Crystal, Space group, Method, Result
Al5 B1 N5 P1, P3m1, HSE06@PBE, calculated smallest direct gap 2.456 eV
CrMoC2, P4/mmm, PBE, volume 9.7 Å³/atom